Calculated properties

We ran DFT (PBEsol) on randomly distributed substitutional Ta on Ti sites in TiN (Fm-3m) (6% of Ti sites, equivalent to 2.9 per 100 total lattice sites) and found that its root-mean-square displacement of the atoms from their lattice sites is 0.02 Å and its largest principal strain against the perfect crystal at equal volume (in any cell, uncertain by up to 2 points) is 0.1 %. When randomly distributed substitutional Br on Ta sites in Ta (Im-3m) (N_defects/N_sites = 6.0/100) is calculated with DFT (PBEsol), the root-mean-square displacement of the atoms from their lattice sites is 0.13 Å and the largest principal strain against the perfect crystal at equal volume (in any cell, uncertain by up to 2 points) is 0.5 %. We ran DFT (PBEsol) on randomly placed Si vacancies in FeSi2 (P4/mmm) (6.2 per 100 lattice sites, or 9% of the Si sites, begun with parallel moments) (remark: not fully relaxed) and found that its root-mean-square displacement of the atoms from their lattice sites is 0.14 Å and its largest principal strain against the perfect crystal at equal volume (in any cell, uncertain by up to 2 points) is 0.3 %.